- Mg2PdSb (F-43m, no. 216): r2SCAN root-mean-square band velocity at EF 6.31 10⁵ m/s, a-axis plasma frequency 5.54 eV, b-axis plasma frequency 5.54 eV, c-axis plasma energy ħω_p 5.54 eV
- CuMoO2 (R-3m, no. 166): r2SCAN B0 215 GPa
- ordered Hf0.5Zr0.5Os (Fm-3m, no. 225): phonons alone in PBEsol, at 300 K, with spin-orbit coupling intrinsic (phonon-limited) resistivity ρe-ph at T = 300 K with spin-orbit coupling (SOC) 4.77 μΩ cm, electron mean free path λ at 300 K (with SOC) 53.5 nm
- Hf2S4Zn (Fd-3m, no. 227): r2SCAN, from the optical spectrum ωp,intra 3.27 eV
- PbP2N4 (Ama2): r2SCAN heat of formation -0.43 eV/atom
- K3GaI6 (Cmc21): r2SCAN ρ_calc 3.31 g/cc, energy above the lowest-energy combination of other phases 66 meV per atom, cohesive energy 2.52 eV/atom
- Si10Ta2W3 (C2/m, no. 12), (40-3) surface: r2SCAN E_vac − EF 4.14 eV
- BIr3Sc (Pm-3m, no. 221), (111) surface: r2SCAN+rVV10 E_vac − EF 5.20 eV
- Al4Ga3Zn (P4/mmm, no. 123): G0W0 from r2SCAN excited-electron lifetime at 2 eV from one-shot GW 13.7 fs, G0W0 electron inelastic scattering length at 2 eV 22.5 nm, G0W0 electron inelastic scattering length at 5 eV 4.5 nm, quasihole lifetime at 2 eV from one-shot GW 12.2 fs, inelastic scattering length of holes at 2 eV in the G0W0 approximation 17.9 nm
- HP-bismuth sesquioxide: DD-RSH-CAM with spin-orbit coupling calculated band-gap energy 2.97 eV; vs experiment: Bi2O3 (α): band gap = 2.85 eV (indirect)
- NaGaMo3O8 (P63mc): r2SCAN+U heat of formation -1.94 eV/atom
- CrO4W (P-421m, no. 113): r2SCAN (remark: without scattering by spins) r2SCAN phonon thermal conductivity in the a direction at 300 K from Boltzmann transport theory 18.80 W/m·K, b-axis κl at T = 300 K obtained by solving the BTE with the r²SCAN functional 18.80 W/m·K, lattice thermal conductivity along [001] at 300 K obtained by solving the BTE with r2SCAN force constants 13.61 W/m·K, average lattice thermal conductivity κL at 300 K without isotope scattering (Boltzmann transport equation, r2SCAN) 17.24 W/m·K, largest eigenvalue of κ_lat (r2SCAN, phonon BTE, T = 300 K) 18.80 W/m·K